DFT results

WGeSi (I4mm), (100) surface, 4.9 Å film by GGA-PBE => near-Fermi-level density of states (DOS, window half-width ≈ 0.2 eV) 0.482 states/eV per atom
PtAuSn8 (C222) by optB86b-vdW => near-Fermi-level density of states (DOS, window half-width ≈ 0.2 eV) 0.391 states/eV per atom
Ga$_3$Ge$_2$(10$\bar{1}$1) surface (R$\bar{3}$m), 10.5 Å thick film by rev-vdW-DF2 => near-Fermi-level density of states (DOS, window half-width ≈ 0.2 eV) 0.403 states/eV per atom
rock salt ScS(110) surface (Fm$\bar{3}$m), 7.3 Å thick film by GGA-PBEsol => near-Fermi-level density of states (DOS, window half-width ≈ 0.2 eV) 0.575 states/eV per atom
C54 TiGe$_2$(100) surface, 6.3 Å thick film by optB88-vdW => near-Fermi-level density of states (DOS, window half-width ≈ 0.2 eV) 0.857 states/eV per atom
breithauptite (NiSb), (10$\bar{1}$0) surface, 3.4 Å thick film by GGA-PBE => near-Fermi-level density of states (DOS, window half-width ≈ 0.2 eV) 1.167 states/eV per atom
TiWGe$_2$Si$_2$(100) surface (C2), 4.2 Å thick film by r2SCAN meta-GGA => near-Fermi-level density of states (DOS, window half-width ≈ 0.2 eV) 0.548 states/eV per atom
Fe(110) surface (Fm$\bar{3}$m), 12.0 Å thick film by GGA-PBE (remark: doubtful) => near-Fermi-level density of states (DOS, window half-width ≈ 0.2 eV) 1.835 states/eV per atom
PdSi, thin film exposing the (100) face, ca. 11 Å thick by GGA-PBE => near-Fermi-level density of states (DOS, window half-width ≈ 0.2 eV) 0.409 states/eV per atom
3R-NbSe$_2$ (R3m) by LDA (VWN) => near-Fermi-level density of states (DOS, window half-width ≈ 0.2 eV) 0.870 states/eV per atom, average v$_F$ 2.630 10⁵ m/s
LaSn$_2$(100) surface (Cmmm), 9.1 Å thick film by revPBE (remark: doubtful) => near-Fermi-level density of states (DOS, window half-width ≈ 0.2 eV) 0.338 states/eV per atom
FeAl (Pm-3m), (110) surface, 10.3 Å film by DFT-LDA => near-Fermi-level density of states (DOS, window half-width ≈ 0.2 eV) 1.080 states/eV per atom, spin polarisation of the electronic states near the Fermi level -54.53 %, maximum spin magnetic moment on a single atom 1.646 μB
TiMo$_2$S$_4$ (C2/m) by DFT-LDA => near-Fermi-level density of states (DOS, window half-width ≈ 0.2 eV) 0.695 states/eV per atom
TiNbSi$_4$(010) surface (P2$_1$/m), 7.1 Å thick film by GGA-PBE => near-Fermi-level density of states (DOS, window half-width ≈ 0.2 eV) 0.409 states/eV per atom
NbWGe2Si2 (C2/m) by r2SCAN meta-GGA => near-Fermi-level density of states (DOS, window half-width ≈ 0.2 eV) 0.244 states/eV per atom
SrPd2BiP (I4mm), (110) surface, 4.4 Å film by optB88-vdW => near-Fermi-level density of states (DOS, window half-width ≈ 0.2 eV) 0.536 states/eV per atom